Calculated properties

LaInRb2I6 in No. 146, pressurized to 1 GPa | HISS+SOC | calculated minimum vertical band gap: 3.297 eV
HfZn6O8 in No. 225 | DFT-LDA | calculated minimum vertical band gap: 1.160 eV
Sn3Pb3SeS5 in No. 8, +0.75% equibiaxial strain in (100) | mBJ | calculated minimum vertical band gap: 1.381 eV
PNS in I212121 | hybrid DFT (HSE06) | calculated minimum vertical band gap: 3.863 eV
GeSi7 in No. 156, using the SnSi7 cell parameters | hybrid DFT (HSE06) | calculated minimum vertical band gap: 1.358 eV
TaKF6 in No. 166, using the TlTaF6 cell parameters | GW (G₀W₀@HSE06) | calculated minimum vertical band gap: 11.62 eV
Sn5SSe2Te2 in No. 107 | r2SCAN+SOC (remark: doubtful: the gap is so narrow that the bands may be crossed or inverted) | calculated minimum vertical band gap: 0.247 eV
InScYN3 in No. 107, +0.8% equibiaxial strain in (001) | DSH | calculated minimum vertical band gap: 1.942 eV
BiMgCaI in No. 166 | GW (G₀W₀@HSE06) | calculated minimum vertical band gap: 2.676 eV
GaBr2I in No. 2, pressurized to 2 GPa | r2SCAN+rVV10 | calculated minimum vertical band gap: 2.953 eV
Al3B2As5 in No. 44, +3% biaxial strain in (100), no Poisson relaxation | PBE0 | calculated minimum vertical band gap: 2.211 eV
CdZn2Te3 in Cc, +1.5% biaxial strain in the (001) plane, other dimensions held | DFT-LDA | calculated minimum vertical band gap: 0.586 eV
NiAs-type MgSe | SOGGA11-X | calculated minimum vertical band gap: 5.218 eV; vs expt.: MgSe (zinc blende, F-43m): band gap 4.05 eV (300 K)
Zn3BeTe4 in No. 156 | GLLB-SC | calculated minimum vertical band gap: 2.385 eV
Mg5BaP4 in No. 164, uniaxial strain ∥ [1-100]: +2.25% | r2SCAN+D4 | calculated minimum vertical band gap: 1.813 eV
BaNa4As2 in No. 166 | GW (G₀W₀@HSE06) | calculated minimum vertical band gap: 1.356 eV